DFT results

vdW-DF-cx gives a neutral interstitial copper atom in cubic Ba$_{2}$TiSnO$_{6}$ (Fm$\bar{3}$m) (30-atom cell, from the pure elements) (remark: doubtful: it includes the strain energy of another functional's geometry) an energy of formation of 5.93 eV.